Simulation summary

TS1 for In-As hydrolysis of In(OH)2(H2O)-AsH2 (InAs cluster model) in water, 2 further explicit waters, in pure water, hydrolysis; at this point: 3 H transfers; ωB97M-V/SMD//B3LYP-D4; Wiberg bond index (WBI) for the In-As bond to the departing group 0.74; central In atomic charge (IAO) 1.41 e; leaving-arsenic IAO charge 0.05 e